Compound, Space group, Functional, Mean separation ⟨d⟩ between magnesium and its 2 closest neighbors [Å]
orthorhombic Ca3Mg3Ge2O2, "Fmm2, orthorhombic", r2SCAN, 2.210